Computed values

1. ZB InP, carbon substituting for phosphorus, defect charge -1, local symmetry Td: RPBE at r2SCAN's lattice ⟨d(C–In)⟩ (defect C, 4 neighbors, 64-site cell, 1 k-point) 2.232 angstrom